Relaxed structures from a DFT study of these cases:
- a 2-atom Bi cluster on monolayer MoTe2
- a single Bi adatom on monolayer MoTe2
- a 3-atom Bi cluster on monolayer MoTe2
- a 4-atom Bi cluster on monolayer MoTe2
- a 5-atom Bi cluster on monolayer MoTe2
- a 6-atom Bi cluster on monolayer MoTe2

They can include metastable forms and reference structures, such as a clean host or a free molecule. Learned potentials proposed many of the starting structures, and made any amorphous part.

A slab (BiMo16Te32, net moment 1 μB), relaxed in r2SCAN+rVV10:
49
Lattice="14.1584 0 0 7.0792 12.2615 0 0 0 22.1" pbc="T T F"
Te 1.77 1.024 1.998
Te 5.295 1.024 1.986
Te 8.85 1.022 2.041
Te 12.404 1.027 1.984
Te 3.544 4.086 2.017
Te 7.068 4.097 1.978
Te 10.632 4.099 1.984
Te 14.16 4.088 2.013
Te 8.848 7.148 2.006
Te 5.309 7.152 2.001
Te 12.391 7.152 1.998
Te 15.929 7.157 2.017
Te 7.075 10.219 2.006
Te 10.621 10.219 2.007
Te 14.153 10.204 1.986
Te 17.701 10.204 1.977
Mo 3.536 0.013 3.796
Mo 14.159 0.01 3.795
Mo 1.77 3.056 3.802
Mo 5.332 3.055 3.8
Mo 8.84 3.14 3.779
Mo 12.377 3.059 3.796
Mo 3.548 6.135 3.803
Mo 7.069 6.12 3.794
Mo 10.628 6.127 3.795
Mo 14.15 6.136 3.802
Mo 8.847 9.194 3.794
Mo 12.398 9.187 3.796
Mo 15.931 9.221 3.8
Mo 19.453 9.192 3.793
Mo 14.099 12.228 3.787
Mo 17.758 12.216 3.78
Te 8.85 1.023 5.465
Te 1.768 1.02 5.6
Te 5.302 1.019 5.605
Te 12.396 1.019 5.598
Te 3.549 4.083 5.589
Te 7.083 4.088 5.611
Te 10.619 4.095 5.598
Te 14.154 4.085 5.589
Te 8.847 7.149 5.584
Te 5.313 7.155 5.596
Te 12.386 7.152 5.6
Te 15.929 7.163 5.589
Te 7.075 10.217 5.584
Te 10.618 10.217 5.583
Te 14.153 10.213 5.605
Te 17.701 10.22 5.611
Bi 8.627 0.888 8.251

A slab (BiMo16Te32, net moment 3 μB), relaxed in r2SCAN+rVV10:
49
Lattice="14.1584 0 0 7.0792 12.2615 0 0 0 22.1" pbc="T T F"
Te 1.77 1.019 2.008
Te 5.305 1.019 2.006
Te 8.849 1.022 2.005
Te 12.393 1.019 2.005
Te 3.543 4.087 1.992
Te 7.079 4.087 2.004
Te 10.618 4.086 2.004
Te 14.154 4.086 1.991
Te 12.385 7.148 1.991
Te 5.312 7.151 1.993
Te 8.848 7.157 2.005
Te 15.928 7.153 1.994
Te 7.082 10.219 2.008
Te 10.616 10.22 2.008
Te 14.161 10.222 1.991
Te 17.697 10.221 1.993
Mo 0.001 0 3.805
Mo 3.54 0 3.807
Mo 5.306 3.065 3.796
Mo 8.849 3.066 3.798
Mo 12.391 3.065 3.796
Mo 15.928 3.078 3.783
Mo 3.542 6.129 3.787
Mo 7.078 6.133 3.796
Mo 10.62 6.133 3.796
Mo 14.155 6.129 3.786
Mo 8.849 9.196 3.806
Mo 12.4 9.19 3.781
Mo 15.928 9.2 3.787
Mo 19.458 9.191 3.784
Mo 14.157 12.259 3.796
Mo 17.7 12.259 3.797
Te 1.77 1.034 5.59
Te 5.312 1.023 5.596
Te 8.849 1.02 5.59
Te 12.387 1.023 5.596
Te 3.537 4.092 5.586
Te 7.077 4.088 5.59
Te 10.621 4.088 5.59
Te 14.161 4.092 5.585
Te 8.849 7.149 5.596
Te 5.304 7.151 5.586
Te 12.393 7.153 5.585
Te 15.928 7.152 5.577
Te 7.07 10.213 5.591
Te 10.629 10.212 5.591
Te 14.16 10.213 5.586
Te 17.694 10.214 5.586
Bi 8.809 11.245 8.497

A slab (BiMo16Te32, net moment 3 μB), relaxed in PBEsol:
49
Lattice="13.9651 0 0 6.9826 12.0942 0 0 0 21.7983" pbc="T T F"
Te 1.745 1.004 1.95
Te 5.231 1.005 1.944
Te 8.728 1.007 1.943
Te 12.224 1.005 1.944
Te 3.494 4.03 1.929
Te 6.982 4.032 1.943
Te 10.474 4.032 1.943
Te 13.963 4.03 1.929
Te 5.239 7.054 1.93
Te 8.728 7.062 1.944
Te 12.218 7.052 1.929
Te 15.711 7.055 1.932
Te 6.986 10.081 1.949
Te 10.471 10.08 1.95
Te 13.967 10.082 1.928
Te 17.457 10.081 1.93
Mo 5.232 3.023 3.744
Mo 8.728 3.024 3.745
Mo 12.224 3.024 3.743
Mo 15.711 3.038 3.73
Mo 3.495 6.045 3.733
Mo 13.962 6.045 3.733
Mo 6.981 6.052 3.744
Mo 10.476 6.052 3.744
Mo 12.233 9.062 3.728
Mo 15.711 9.074 3.733
Mo 19.192 9.064 3.732
Mo 13.962 12.09 3.744
Mo 17.459 12.09 3.743
Mo 3.49 -0.001 3.756
Mo 8.727 9.073 3.757
Mo 6.983 12.093 3.756
Te 8.728 1.005 5.545
Te 3.489 4.038 5.543
Te 6.98 4.033 5.545
Te 10.476 4.033 5.545
Te 13.968 4.038 5.543
Te 5.23 7.054 5.543
Te 12.227 7.054 5.543
Te 15.711 7.055 5.532
Te 13.969 10.073 5.542
Te 17.452 10.073 5.542
Te 1.745 1.012 5.555
Te 5.24 1.01 5.553
Te 12.215 1.01 5.552
Te 8.728 7.051 5.553
Te 6.981 10.078 5.559
Te 10.479 10.076 5.554
Bi 8.733 11.065 8.207

A slab (BiMo16Te32, net moment 3 μB), relaxed in rev-vdW-DF2:
49
Lattice="14.1524 0 0 7.0762 12.2564 0 0 0 22.0907" pbc="T T F"
Te 1.77 1.019 1.99
Te 5.303 1.019 1.987
Te 8.845 1.021 1.988
Te 12.387 1.019 1.987
Te 3.541 4.085 1.975
Te 7.077 4.085 1.987
Te 10.615 4.086 1.988
Te 14.149 4.086 1.975
Te 5.309 7.146 1.974
Te 12.382 7.147 1.976
Te 15.921 7.15 1.979
Te 8.846 7.154 1.987
Te 7.079 10.214 1.99
Te 10.612 10.215 1.99
Te 14.154 10.216 1.976
Te 17.688 10.217 1.974
Mo 0.001 -0.001 3.802
Mo 3.537 0 3.803
Mo 5.303 3.064 3.794
Mo 8.845 3.064 3.796
Mo 12.387 3.064 3.794
Mo 15.921 3.077 3.781
Mo 3.541 6.127 3.786
Mo 7.075 6.132 3.794
Mo 10.616 6.132 3.795
Mo 14.15 6.126 3.787
Mo 8.845 9.193 3.803
Mo 12.394 9.186 3.782
Mo 15.922 9.196 3.786
Mo 19.448 9.185 3.779
Mo 14.15 12.253 3.794
Mo 17.693 12.253 3.794
Te 1.769 1.027 5.605
Te 5.309 1.023 5.609
Te 8.845 1.018 5.603
Te 12.381 1.022 5.608
Te 3.536 4.09 5.6
Te 7.074 4.087 5.602
Te 10.617 4.087 5.603
Te 14.155 4.089 5.601
Te 8.845 7.147 5.609
Te 12.388 7.149 5.601
Te 15.922 7.15 5.592
Te 5.303 7.15 5.6
Te 7.071 10.211 5.605
Te 10.618 10.211 5.606
Te 14.155 10.209 5.601
Te 17.689 10.209 5.6
Bi 8.896 11.23 8.454

A slab (Bi2Mo16Te32), relaxed in r2SCAN+rVV10:
50
Lattice="14.1584 0 0 7.0792 12.2615 0 0 0 22.1" pbc="T T F"
Te 1.775 1.018 2.008
Te 5.302 1.017 2.015
Te 8.848 1.021 2
Te 12.389 1.021 1.998
Te 3.542 4.09 1.992
Te 7.078 4.087 1.999
Te 10.617 4.087 2.003
Te 14.157 4.087 1.996
Te 5.312 7.153 1.998
Te 8.849 7.154 1.999
Te 12.387 7.153 1.996
Te 15.929 7.153 1.996
Te 7.081 10.218 2
Te 10.618 10.225 2.009
Te 14.161 10.218 1.993
Te 17.699 10.219 1.998
Mo 10.62 0.001 3.794
Mo 14.154 -0.001 3.794
Mo 1.773 3.073 3.786
Mo 5.304 3.076 3.793
Mo 8.845 3.063 3.796
Mo 12.39 3.063 3.794
Mo 3.54 6.132 3.79
Mo 7.081 6.131 3.793
Mo 10.618 6.133 3.794
Mo 14.158 6.131 3.789
Mo 5.309 9.196 3.791
Mo 8.846 9.193 3.796
Mo 12.398 9.196 3.788
Mo 15.929 9.196 3.79
Mo 10.612 12.259 3.819
Mo 14.165 12.251 3.793
Te 1.753 1.035 5.592
Te 5.318 1.027 5.58
Te 8.85 1.02 5.59
Te 12.388 1.022 5.592
Te 3.537 4.094 5.591
Te 7.078 4.089 5.59
Te 10.62 4.087 5.587
Te 14.16 4.09 5.585
Te 5.308 7.154 5.585
Te 8.848 7.151 5.591
Te 12.392 7.152 5.585
Te 15.929 7.153 5.583
Te 7.076 10.217 5.591
Te 10.622 10.199 5.593
Te 14.164 10.213 5.593
Te 17.699 10.216 5.586
Bi 9.544 11.656 8.924
Bi 4.739 0.785 9.188

A slab (Bi2Mo16Te32), relaxed in r2SCAN+rVV10:
50
Lattice="14.1584 0 0 7.0792 12.2615 0 0 0 22.1" pbc="T T F"
Te 1.769 1.022 1.995
Te 5.312 1.023 1.995
Te 8.848 1.021 2.001
Te 12.388 1.021 2.002
Te 3.541 4.088 1.998
Te 7.08 4.087 1.998
Te 10.618 4.088 1.998
Te 14.158 4.087 1.994
Te 5.31 7.154 1.998
Te 8.849 7.153 1.998
Te 12.388 7.157 2.007
Te 15.931 7.154 1.995
Te 7.079 10.218 1.999
Te 10.623 10.216 2.007
Te 14.153 10.215 2.011
Te 17.696 10.217 2.002
Mo 0.003 0 3.793
Mo 3.542 0.009 3.788
Mo 7.075 0.004 3.795
Mo 10.617 -0.001 3.796
Mo 1.769 3.065 3.789
Mo 5.311 3.065 3.793
Mo 8.85 3.066 3.794
Mo 12.389 3.068 3.793
Mo 3.541 6.132 3.792
Mo 7.078 6.131 3.791
Mo 10.614 6.128 3.793
Mo 14.168 6.127 3.787
Mo 5.31 9.196 3.794
Mo 8.845 9.194 3.795
Mo 12.387 9.196 3.814
Mo 15.929 9.19 3.795
Te 1.771 1.025 5.586
Te 5.308 1.025 5.593
Te 8.849 1.024 5.589
Te 12.39 1.023 5.587
Te 3.54 4.087 5.584
Te 7.078 4.088 5.587
Te 10.619 4.086 5.59
Te 14.162 4.086 5.586
Te 12.391 7.135 5.585
Te 15.932 7.149 5.593
Te 5.309 7.151 5.587
Te 8.845 7.15 5.59
Te 7.078 10.219 5.59
Te 10.607 10.23 5.588
Te 14.165 10.222 5.591
Te 17.699 10.217 5.59
Bi 11.217 8.521 8.843
Bi 13.499 9.814 9.383

A slab (Bi2Mo16Te32), relaxed in r2SCAN+rVV10:
50
Lattice="14.1584 0 0 7.0792 12.2615 0 0 0 22.1" pbc="T T F"
Te 1.766 1.02 2.007
Te 5.311 1.023 1.995
Te 8.849 1.023 1.996
Te 12.392 1.021 2.007
Te 3.539 4.087 2
Te 7.079 4.088 2.004
Te 10.619 4.088 2.001
Te 14.158 4.087 2.001
Te 5.309 7.151 1.999
Te 8.848 7.152 2
Te 12.387 7.151 1.998
Te 15.929 7.151 1.998
Te 7.079 10.226 2.009
Te 10.621 10.216 1.992
Te 14.159 10.217 1.996
Te 17.696 10.216 1.992
Mo 7.08 0.001 3.79
Mo 14.159 0.004 3.813
Mo 1.771 3.069 3.796
Mo 5.308 3.063 3.795
Mo 8.851 3.064 3.795
Mo 12.387 3.07 3.796
Mo 3.54 6.13 3.795
Mo 7.079 6.134 3.797
Mo 10.617 6.131 3.796
Mo 14.158 6.133 3.793
Mo 8.857 9.196 3.791
Mo 12.388 9.195 3.79
Mo 15.929 9.195 3.79
Mo 19.459 9.196 3.79
Mo 10.626 12.255 3.787
Mo 17.691 12.255 3.788
Te 1.788 1.026 5.588
Te 5.312 1.018 5.587
Te 8.847 1.018 5.588
Te 12.373 1.028 5.589
Te 3.541 4.088 5.592
Te 7.079 4.087 5.588
Te 10.617 4.089 5.593
Te 14.158 4.093 5.592
Te 5.307 7.154 5.591
Te 8.85 7.156 5.592
Te 12.389 7.155 5.588
Te 15.927 7.155 5.588
Te 7.079 10.207 5.58
Te 10.625 10.215 5.589
Te 14.159 10.217 5.583
Te 17.693 10.216 5.589
Bi 14.163 1.268 8.98
Bi 7.111 10.878 9.335

A slab (Bi2Mo16Te32), relaxed in r2SCAN+rVV10:
50
Lattice="14.1584 0 0 7.0792 12.2615 0 0 0 22.1" pbc="T T F"
Te 1.771 1.021 2.001
Te 5.309 1.021 2
Te 8.849 1.021 2.001
Te 12.39 1.017 1.996
Te 3.539 4.088 1.999
Te 7.078 4.087 1.999
Te 10.618 4.087 2.001
Te 14.161 4.087 1.997
Te 5.309 7.153 2.002
Te 8.847 7.156 1.996
Te 12.39 7.155 1.997
Te 15.928 7.153 2.004
Te 7.079 10.217 2.001
Te 10.62 10.218 2.002
Te 14.159 10.218 2.002
Te 17.698 10.219 2.003
Mo -0.001 -0.001 3.795
Mo 3.541 0 3.795
Mo 7.077 0 3.795
Mo 10.622 0.002 3.795
Mo 1.77 3.066 3.794
Mo 5.306 3.063 3.792
Mo 8.846 3.064 3.794
Mo 12.395 3.059 3.788
Mo 3.541 6.129 3.796
Mo 7.081 6.134 3.793
Mo 10.617 6.139 3.789
Mo 14.154 6.129 3.795
Mo 5.309 9.196 3.796
Mo 8.849 9.196 3.795
Mo 12.39 9.196 3.795
Mo 15.928 9.198 3.798
Te 1.77 1.022 5.588
Te 5.309 1.022 5.591
Te 8.85 1.021 5.59
Te 12.392 1.022 5.592
Te 3.539 4.086 5.59
Te 7.075 4.09 5.584
Te 10.622 4.089 5.566
Te 14.157 4.085 5.589
Te 5.31 7.152 5.59
Te 8.85 7.154 5.592
Te 12.387 7.152 5.59
Te 15.926 7.151 5.589
Te 7.08 10.218 5.59
Te 10.619 10.218 5.589
Te 14.157 10.218 5.591
Te 17.699 10.219 5.591
Bi 9.341 3.456 8.936
Bi 11.385 4.397 10.376

A slab (Bi2Mo16Te32), relaxed in PBEsol:
50
Lattice="13.9651 0 0 6.9826 12.0942 0 0 0 21.7983" pbc="T T F"
Te 8.723 1.005 1.939
Te 12.224 1.005 1.934
Te 3.493 4.031 1.932
Te 6.978 4.029 1.939
Te 10.472 4.03 1.937
Te 13.967 4.028 1.932
Te 5.239 7.055 1.931
Te 8.728 7.061 1.936
Te 12.217 7.059 1.932
Te 15.712 7.056 1.928
Te 6.987 10.081 1.942
Te 13.966 10.081 1.931
Te 17.458 10.08 1.931
Te 1.755 1.001 1.957
Te 5.225 1.001 1.965
Te 10.473 10.09 1.958
Mo 10.476 0.001 3.736
Mo 13.959 -0.001 3.748
Mo 1.75 3.033 3.737
Mo 5.229 3.036 3.747
Mo 8.725 3.022 3.741
Mo 12.222 3.021 3.737
Mo 3.492 6.049 3.733
Mo 6.984 6.048 3.738
Mo 10.473 6.05 3.737
Mo 13.965 6.047 3.731
Mo 5.236 9.07 3.735
Mo 8.725 9.067 3.75
Mo 12.231 9.071 3.737
Mo 15.713 9.071 3.733
Mo 13.971 12.081 3.747
Mo 10.468 12.091 3.787
Te 8.735 1.007 5.543
Te 12.212 1.011 5.546
Te 6.985 4.037 5.544
Te 10.476 4.032 5.539
Te 13.964 4.037 5.538
Te 8.727 7.047 5.547
Te 5.235 7.056 5.538
Te 12.224 7.051 5.538
Te 15.711 7.056 5.535
Te 17.456 10.076 5.538
Te 1.723 1.023 5.56
Te 5.252 1.018 5.551
Te 3.487 4.045 5.552
Te 6.974 10.074 5.551
Te 10.477 10.053 5.562
Te 13.976 10.068 5.551
Bi 9.442 11.477 8.615
Bi 4.724 0.751 8.94

A slab (Bi2Mo16Te32), relaxed in rev-vdW-DF2:
50
Lattice="14.1524 0 0 7.0762 12.2564 0 0 0 22.0907" pbc="T T F"
Te 1.774 1.017 1.991
Te 5.299 1.017 1.998
Te 8.845 1.021 1.982
Te 12.384 1.021 1.981
Te 3.54 4.088 1.975
Te 7.075 4.085 1.982
Te 10.613 4.085 1.986
Te 14.151 4.085 1.978
Te 5.31 7.15 1.98
Te 12.382 7.15 1.979
Te 8.845 7.151 1.981
Te 15.922 7.15 1.978
Te 7.078 10.214 1.983
Te 10.613 10.22 1.992
Te 14.155 10.213 1.975
Te 17.692 10.215 1.98
Mo 10.615 0.001 3.792
Mo 14.148 -0.001 3.792
Mo 1.773 3.072 3.785
Mo 5.302 3.074 3.791
Mo 8.842 3.062 3.795
Mo 12.385 3.062 3.792
Mo 3.538 6.129 3.788
Mo 7.078 6.128 3.792
Mo 10.613 6.131 3.792
Mo 14.152 6.128 3.787
Mo 5.307 9.192 3.79
Mo 8.842 9.189 3.794
Mo 12.393 9.192 3.787
Mo 15.922 9.192 3.789
Mo 14.159 12.246 3.792
Mo 10.608 12.254 3.818
Te 1.752 1.035 5.606
Te 5.316 1.026 5.595
Te 8.847 1.019 5.604
Te 12.383 1.021 5.606
Te 3.535 4.093 5.606
Te 7.075 4.088 5.604
Te 10.615 4.085 5.601
Te 14.154 4.088 5.599
Te 8.845 7.148 5.606
Te 12.387 7.149 5.6
Te 15.922 7.15 5.598
Te 5.306 7.151 5.6
Te 7.073 10.212 5.606
Te 10.618 10.195 5.607
Te 14.158 10.208 5.607
Te 17.691 10.212 5.6
Bi 9.54 11.651 8.937
Bi 4.737 0.785 9.2

A slab (Bi2Mo16Te32), relaxed in PBEsol:
50
Lattice="13.9651 0 0 6.9826 12.0942 0 0 0 21.7983" pbc="T T F"
Te 1.745 1.009 1.939
Te 5.237 1.01 1.939
Te 8.728 1.008 1.941
Te 12.22 1.006 1.936
Te 3.493 4.03 1.94
Te 6.983 4.03 1.941
Te 10.473 4.031 1.947
Te 13.967 4.031 1.938
Te 5.238 7.053 1.942
Te 8.725 7.057 1.934
Te 12.221 7.057 1.934
Te 15.71 7.053 1.943
Te 6.981 10.079 1.936
Te 10.474 10.079 1.937
Te 13.966 10.079 1.937
Te 17.456 10.079 1.94
Mo 3.491 0 3.74
Mo 10.476 0.002 3.743
Mo 1.746 3.024 3.743
Mo 5.238 3.024 3.745
Mo 8.721 3.019 3.748
Mo 12.229 3.015 3.741
Mo 3.492 6.045 3.744
Mo 6.987 6.046 3.745
Mo 13.959 6.045 3.744
Mo 10.473 6.063 3.737
Mo 5.238 9.071 3.742
Mo 8.726 9.072 3.739
Mo 12.22 9.07 3.74
Mo 15.71 9.072 3.742
Mo 6.982 12.093 3.74
Mo 13.963 12.093 3.741
Te 1.745 1.006 5.544
Te 5.234 1.006 5.546
Te 8.727 1.002 5.55
Te 3.491 4.03 5.548
Te 10.478 4.036 5.518
Te 5.238 7.055 5.546
Te 8.727 7.063 5.548
Te 15.709 7.054 5.544
Te 6.983 10.079 5.545
Te 10.473 10.079 5.542
Te 13.963 10.078 5.545
Te 17.457 10.078 5.545
Te 12.223 1.003 5.552
Te 6.981 4.032 5.557
Te 13.968 4.03 5.551
Te 12.22 7.06 5.551
Bi 9.585 3.169 8.697
Bi 11.479 4.065 10.317

A slab (Bi2Mo16Te32), relaxed in rev-vdW-DF2:
50
Lattice="14.1524 0 0 7.0762 12.2564 0 0 0 22.0907" pbc="T T F"
Te 1.769 1.021 1.984
Te 5.307 1.021 1.983
Te 8.845 1.02 1.983
Te 12.384 1.018 1.979
Te 3.538 4.086 1.982
Te 7.075 4.086 1.982
Te 10.614 4.085 1.984
Te 14.155 4.085 1.98
Te 15.921 7.15 1.987
Te 5.307 7.15 1.985
Te 8.843 7.153 1.979
Te 12.385 7.152 1.98
Te 7.076 10.213 1.984
Te 10.615 10.214 1.984
Te 14.153 10.214 1.984
Te 17.691 10.214 1.986
Mo -0.001 -0.001 3.793
Mo 3.539 0 3.793
Mo 7.075 0 3.793
Mo 10.617 0.002 3.793
Mo 1.77 3.065 3.792
Mo 5.304 3.062 3.791
Mo 8.841 3.062 3.792
Mo 12.39 3.057 3.787
Mo 3.539 6.126 3.795
Mo 7.079 6.13 3.792
Mo 10.613 6.137 3.787
Mo 14.148 6.126 3.793
Mo 5.307 9.192 3.795
Mo 8.845 9.192 3.792
Mo 12.384 9.192 3.793
Mo 15.921 9.194 3.796
Te 1.769 1.021 5.602
Te 5.306 1.021 5.604
Te 8.845 1.021 5.604
Te 12.386 1.021 5.607
Te 3.538 4.084 5.604
Te 7.073 4.087 5.601
Te 10.617 4.087 5.578
Te 14.152 4.084 5.604
Te 5.308 7.149 5.604
Te 12.382 7.15 5.605
Te 15.92 7.148 5.603
Te 8.846 7.151 5.606
Te 7.077 10.214 5.604
Te 10.614 10.214 5.603
Te 14.151 10.214 5.605
Te 17.691 10.215 5.604
Bi 9.441 3.453 8.954
Bi 11.473 4.394 10.406

A slab (Bi3Mo16Te32, net moment 1 μB), relaxed in r2SCAN+rVV10:
51
Lattice="14.1584 0 0 7.0792 12.2615 0 0 0 22.1" pbc="T T F"
Te 1.77 1.02 2.016
Te 5.307 1.026 2.004
Te 8.841 1.031 1.991
Te 12.398 1.033 1.988
Te 3.538 4.087 2.007
Te 7.078 4.086 2.001
Te 10.621 4.088 2.007
Te 14.158 4.087 2.006
Te 5.314 7.144 1.988
Te 15.927 7.13 1.984
Te 8.849 7.152 2.005
Te 12.39 7.152 2.001
Te 7.09 10.222 1.991
Te 10.621 10.22 2.004
Te 14.143 10.221 1.988
Te 17.708 10.221 2.019
Mo 3.547 0 3.804
Mo 7.074 0.004 3.793
Mo 10.625 0.048 3.785
Mo 5.308 3.068 3.798
Mo 8.845 3.067 3.796
Mo 12.393 3.061 3.799
Mo 15.926 3.07 3.803
Mo 3.544 6.137 3.796
Mo 7.073 6.127 3.795
Mo 10.621 6.134 3.798
Mo 14.158 6.129 3.798
Mo 5.351 9.17 3.79
Mo 8.845 9.2 3.794
Mo 12.388 9.194 3.799
Mo 15.901 9.163 3.763
Mo 21.224 12.256 3.799
Te 17.687 10.214 5.481
Te 1.767 1.02 5.591
Te 5.312 1.026 5.604
Te 8.849 1.029 5.597
Te 12.387 1.026 5.606
Te 3.54 4.092 5.596
Te 7.079 4.088 5.594
Te 10.618 4.089 5.591
Te 14.156 4.088 5.597
Te 5.313 7.145 5.601
Te 15.926 7.146 5.599
Te 8.847 7.152 5.589
Te 12.39 7.154 5.6
Te 7.088 10.216 5.601
Te 10.619 10.213 5.594
Te 14.155 10.218 5.571
Bi 17.998 10.253 8.368
Bi 13.023 10.243 8.573
Bi 15.54 10.307 9.815

A slab (Bi3Mo16Te32, net moment 1 μB), relaxed in r2SCAN+rVV10:
51
Lattice="14.1584 0 0 7.0792 12.2615 0 0 0 22.1" pbc="T T F"
Te 1.77 1.021 2.001
Te 5.306 1.021 2.007
Te 8.846 1.022 1.998
Te 12.389 1.024 1.993
Te 3.539 4.085 1.996
Te 7.077 4.086 1.994
Te 10.619 4.086 1.994
Te 14.161 4.088 2
Te 5.309 7.158 2.004
Te 8.855 7.154 1.987
Te 12.392 7.156 1.996
Te 15.929 7.156 1.999
Te 7.074 10.212 2.018
Te 10.618 10.217 2.004
Te 14.16 10.218 2.003
Te 17.7 10.216 2.004
Mo 10.621 0.006 3.787
Mo 14.153 0.014 3.794
Mo 1.773 3.065 3.795
Mo 5.306 3.07 3.796
Mo 8.848 3.067 3.789
Mo 12.388 3.065 3.79
Mo 7.094 6.131 3.781
Mo 10.622 6.13 3.785
Mo 14.158 6.133 3.791
Mo 17.691 6.124 3.789
Mo 8.858 9.181 3.797
Mo 12.39 9.196 3.797
Mo 15.929 9.197 3.799
Mo 19.454 9.195 3.814
Mo 10.613 12.259 3.8
Mo 14.159 12.26 3.797
Te 1.767 1.025 5.594
Te 5.309 1.024 5.589
Te 8.851 1.026 5.586
Te 12.384 1.029 5.592
Te 3.538 4.088 5.594
Te 7.082 4.095 5.587
Te 10.619 4.089 5.583
Te 14.157 4.089 5.585
Te 5.31 7.131 5.581
Te 8.856 7.139 5.591
Te 12.388 7.149 5.586
Te 15.929 7.149 5.592
Te 7.086 10.221 5.575
Te 10.621 10.214 5.594
Te 14.158 10.218 5.593
Te 17.687 10.231 5.597
Bi 18.174 8.407 8.897
Bi 6.43 9.955 9.031
Bi 6.684 7.076 9.064

A slab (Bi3Mo16Te32, net moment 1 μB), relaxed in r2SCAN+rVV10:
51
Lattice="14.1584 0 0 7.0792 12.2615 0 0 0 22.1" pbc="T T F"
Te 1.77 1.022 2.003
Te 5.308 1.019 1.999
Te 8.848 1.023 1.993
Te 12.394 1.024 1.997
Te 3.538 4.088 2
Te 7.082 4.086 1.991
Te 10.621 4.09 2.001
Te 14.162 4.086 1.999
Te 15.932 7.15 2.003
Te 5.302 7.151 2.019
Te 8.85 7.154 2.001
Te 12.386 7.153 1.996
Te 7.079 10.218 2.004
Te 10.616 10.215 2.01
Te 14.156 10.216 1.997
Te 17.701 10.224 1.985
Mo 0.001 0 3.798
Mo 3.538 0.002 3.798
Mo 7.082 -0.001 3.79
Mo 10.618 0.003 3.784
Mo 1.772 3.065 3.797
Mo 5.315 3.067 3.785
Mo 8.848 3.065 3.79
Mo 12.391 3.065 3.792
Mo 3.53 6.116 3.811
Mo 7.092 6.118 3.792
Mo 10.619 6.136 3.797
Mo 14.149 6.129 3.789
Mo 8.842 9.191 3.802
Mo 12.391 9.19 3.797
Mo 15.939 9.208 3.781
Mo 19.458 9.215 3.796
Te 1.769 1.022 5.595
Te 5.314 1.024 5.584
Te 8.851 1.022 5.584
Te 12.385 1.024 5.586
Te 3.544 4.07 5.599
Te 7.083 4.08 5.591
Te 10.619 4.086 5.585
Te 14.158 4.09 5.592
Te 8.85 7.148 5.596
Te 5.315 7.155 5.567
Te 12.389 7.15 5.596
Te 15.912 7.163 5.581
Te 7.075 10.221 5.597
Te 10.62 10.217 5.59
Te 14.168 10.216 5.586
Te 17.689 10.232 5.592
Bi 16.411 5.455 8.929
Bi 4.79 6.795 8.989
Bi 16.566 8.434 9.053

A slab (Bi3Mo16Te32, net moment 1 μB), relaxed in r2SCAN+rVV10:
51
Lattice="14.1584 0 0 7.0792 12.2615 0 0 0 22.1" pbc="T T F"
Te 1.767 1.01 1.991
Te 5.315 1.009 1.989
Te 8.848 1.021 2.01
Te 12.389 1.02 2.008
Te 3.538 4.075 2.023
Te 7.091 4.09 1.992
Te 10.616 4.088 1.998
Te 14.148 4.087 1.987
Te 5.321 7.164 1.988
Te 8.852 7.153 2.006
Te 12.39 7.154 2.006
Te 15.91 7.167 1.975
Te 7.081 10.215 2.003
Te 10.616 10.221 2.017
Te 14.157 10.22 2.003
Te 17.698 10.218 2.005
Mo 3.542 0.018 3.801
Mo 5.353 3.033 3.788
Mo 15.882 3.039 3.79
Mo 8.851 3.071 3.798
Mo 12.386 3.074 3.793
Mo 7.083 6.131 3.798
Mo 10.622 6.127 3.795
Mo 14.168 6.124 3.792
Mo 17.678 6.176 3.758
Mo 5.313 9.197 3.799
Mo 8.844 9.192 3.804
Mo 12.394 9.198 3.802
Mo 15.925 9.194 3.796
Mo 7.086 12.259 3.795
Mo 14.151 12.259 3.801
Mo 17.699 12.258 3.8
Te 3.539 4.102 5.474
Te 1.763 1.015 5.603
Te 5.315 1.02 5.609
Te 8.85 1.022 5.591
Te 12.39 1.025 5.587
Te 7.087 4.084 5.603
Te 10.62 4.088 5.596
Te 14.148 4.088 5.598
Te 8.852 7.147 5.6
Te 12.395 7.148 5.59
Te 5.312 7.157 5.576
Te 15.925 7.158 5.597
Te 7.074 10.22 5.599
Te 10.619 10.223 5.591
Te 14.161 10.217 5.597
Te 17.698 10.213 5.597
Bi 3.384 3.858 8.369
Bi 6.296 7.902 8.544
Bi 4.893 5.819 9.806

A slab (Bi3Mo16Te32, net moment 1 μB), relaxed in PBEsol:
51
Lattice="13.9651 0 0 6.9826 12.0942 0 0 0 21.7983" pbc="T T F"
Te 1.745 1.006 1.935
Te 5.234 1.006 1.945
Te 8.727 1.008 1.935
Te 12.218 1.008 1.929
Te 3.49 4.03 1.93
Te 6.98 4.035 1.933
Te 10.474 4.031 1.93
Te 13.967 4.032 1.933
Te 8.734 7.056 1.922
Te 12.222 7.058 1.932
Te 15.712 7.06 1.935
Te 10.47 10.074 1.946
Te 13.969 10.077 1.939
Te 17.463 10.073 1.949
Te 5.239 7.067 1.955
Te 6.974 10.069 1.971
Mo 10.477 0.008 3.734
Mo 13.959 0.022 3.743
Mo 1.748 3.022 3.737
Mo 5.232 3.031 3.741
Mo 8.727 3.027 3.735
Mo 12.22 3.023 3.734
Mo 10.475 6.047 3.731
Mo 13.965 6.048 3.735
Mo 17.444 6.038 3.735
Mo 7.007 6.052 3.732
Mo 12.223 9.069 3.742
Mo 15.711 9.069 3.748
Mo 10.466 12.092 3.746
Mo 13.969 12.091 3.742
Mo 8.739 9.042 3.751
Mo 19.185 9.073 3.781
Te 1.746 1.016 5.55
Te 5.238 1.01 5.541
Te 8.73 1.016 5.541
Te 3.486 4.029 5.547
Te 6.985 4.039 5.542
Te 10.477 4.033 5.536
Te 13.963 4.033 5.537
Te 5.243 7.027 5.548
Te 12.22 7.049 5.54
Te 6.994 10.094 5.535
Te 10.481 10.074 5.548
Te 13.962 10.078 5.55
Te 12.214 1.021 5.551
Te 8.736 7.034 5.564
Te 15.71 7.05 5.553
Te 17.432 10.091 5.565
Bi 17.874 8.409 8.693
Bi 6.589 7.133 8.763
Bi 6.28 10.011 8.794
